[HISS] an O vacancy near the interface of SiO2 on 4H-SiC(1-100), 3.2 Å into the amorphous SiO2 from interface 2, at a site bonded to 2 Si (remark: one site in one model; one charge is only metastable; the same calculation in HSE06 missed its lab check): +1/0 trap level above the valence band edge of 4H-SiC = -0.06 eV